Computed values

1. (10-10)-oriented MnNiSe₂ surface (#164), 9.4 Å thick film: PBEsol surface energy 0.61 J/m2
2. WN (Pm-3m), (110) surface, 3.9 Å film: r2SCAN surface energy 3.90 J/m2